Calculated properties

formula, symmetry, method, remark, surface energy σ [J/m^2]
triclinic O₃W (0 1 0), P1̄, r²SCAN, -, 0.65
trigonal IrNaSSe (101̄3), P3m1, r2SCAN+rVV10, -, 0.89
tetragonal Ge₁₀Si₉W₁₀ (0 0 1), P4̄, r²SCAN, -, 1.55
rhombohedral LiN₃Zr₂ (112̄0), R3m, r²SCAN, -, 2.14
triclinic AgCdHgTe₃ (1 0 4), P1̄, r2SCAN+rVV10, -, 0.36
triclinic Ge₃Lu₈O₂₀Ru (1 0 1̄), P1, r²SCAN, -, 1.01
triclinic N₁₆Zn₂₃ (1 0 1̄), P1, r²SCAN, -, 1.05
monoclinic Ir₈K₁₅O₃₀Sc₇ (2 0 1), C2/m, r²SCAN, may be polar, 1.07